Q: What does HSE03 give for a sheet of HfZrS2Se2 (space group C2/m) (2 layers)?
A: The EA is 5.09 eV.